DFT results

crystal  space group  system  functional  remark  result  measured
Cd3 Pd1  -  slab cut parallel to the (111) plane, approximately 7 Å thick, with Al on the outermost Cd sites  PBEsol+SOC  doubtful  density of electronic states g(E) within roughly 0.2 eV on either side of the Fermi level 0.457 states/eV per atom  -
rock-salt CaSe  Fm-3m  (110) surface, 8.3 Å film  MS2  -  ionization potential (IP) 4.59 eV  -
iron tribromide  R3̄  neutral point defect Va_Fe, 32-site supercell, μ_Br at the Br-rich limit  PET-OMat-S (machine-learned potential)  doubtful: it includes the strain energy of another functional's geometry  energy of formation -0.66 eV  -
Fe1 Ni1 Pd1 Pt1  Pmmm  -  DFT-PBEsol  -  a-axis lattice constant 3.623 angstrom; b lattice parameter 3.786 angstrom; lattice parameter c 3.805 angstrom  -
Ge5 Si1  Imm2  (010) slab, hydrogen-terminated film, 18.1 Å thick  DFT-PBE  -  ionization potential (IP) 4.37 eV  -
Zn3S2Se  P3m1  (11-20) surface, 7.7 Å film  DFT-PBEsol  -  ⟨d_NN⟩ 2.291 angstrom; separation of the film's two opposite outermost atomic planes 6.442 angstrom; smallest interatomic separation 2.251 angstrom  -
cobalt monoarsenide  Pnma  (010) slab, thickness t = 3.5 Å  DFT-PBE  -  density of electronic states g(E) within roughly 0.4 eV on either side of the Fermi level 0.754 states/eV per atom; spin polarization P close to the Fermi level -4.82 %; max. atomic spin moment m_s 0.110 μB  -
Bi3 Sb1 Se1 Te5  Cm  (010) slab, thickness t = 8.6 Å  DFT-PBE  -  electron affinity 4.10 eV  -
ordered Hf₀.₅Ti₀.₅Si  Pmn2₁  -  AM05  -  density of electronic states g(E) within roughly 0.2 eV on either side of the Fermi level 0.268 states/eV per atom  -
Ir3 Ni1  Pm3̄m  -  SevenNet-l3i5 (machine-learned potential)  -  shear modulus (VRH average) 110.9 GPa; E_Hill 298.5 GPa; ω_max(Γ) of the simulation cell 180.6 cm⁻¹; mixing energy relative to Ir and Ni in the Fm3̄m structure 22.00 meV/atom; ν_VRH 0.346; aggregate compressional wave velocity V_P 4.933 km s⁻¹  -
hexagonal close-packed iridium  -  (101̄0) slab, thickness t = 9.4 Å  vdW-DF-C09  -  density of electronic states g(E) within roughly 0.2 eV on either side of the Fermi level 1.161 states/eV per atom  -
Hf3 N8 Si3  R3  point defect C_N (next to 3 Si), 1 out of 16  HSE06@PBE  doubtful  calculated maximum gap around the Fermi energy 2.098 eV  -
Al2 As3 In1  P3m1  -  DFT-PBE  -  volume 25.4 A^3/atom  -
ZrWN2  P-6m2  (11-20) surface, 5.5 Å film  BLYP  -  density of electronic states g(E) within roughly 0.2 eV on either side of the Fermi level 0.212 states/eV per atom  -
orthorhombic tridymite (SiO2)  C2221  -  PBEsol+D3(BJ)  doubtful: it includes the strain energy of another functional's geometry  ΔH_f -2.70 eV/atom  SiO2 (phase not stated): formation enthalpy = -910 kJ/mol (298 K)
cobalt distannide  I4/mcm  (101) slab, thickness t = 4.1 Å  DFT-PBE  doubtful: it includes the strain energy of another functional's geometry  surface energy σ 0.65 J/m²  -
Co1 La1 Si1  P4/nmm  (100) slab, thickness t = 10.1 Å  DFT-PBE  -  ⟨d_NN⟩ 2.478 angstrom; separation of the film's two opposite outermost atomic planes 8.450 angstrom; smallest interatomic separation 2.256 angstrom  -
Al1 O6 Pr2 Ti1  R3̄  -  HSE03  -  magnetic moment 0.50 μB per atom  -
L10 VIr  P4/mmm  neutral Ir vacancy, under +0.75% of biaxial strain in the (001) plane, 32-atom cell  DFT (LDA)  -  density of electronic states g(E) within roughly 0.4 eV on either side of the Fermi level 1.070 states/eV per atom  -
S-phase MgCuAl₂  -  point defect Co_Cu, 1 out of 8  DFT-PBEsol  -  ΔE_sub -0.39 eV  -
Ga2 La1  -  slab cut parallel to the (112̄0) plane, approximately 8 Å thick, with Si on the outermost Ga sites  DFT-PBEsol  -  ⟨d_NN⟩ 2.697 angstrom; height difference Δz between the highest and lowest atoms 6.356 angstrom; nearest-neighbour distance from a substitution site to the rest of the slab 2.427 angstrom  -
Ga1 Mo1 Si1  P3₂12  -  PET-OMAD-S (machine-learned potential)  -  bulk modulus K 176 GPa  -
Sc1 Sn3  P6₃/mmc  (0001) slab, thickness t = 11.3 Å  DFT-PBEsol  -  calculated electronic band gap 0.00 eV  -
Ni3Sn-type Ti₃In  -  (0001) slab, thickness t = 9.5 Å  DFT-PBEsol  -  surface energy σ 1.88 J/m²  -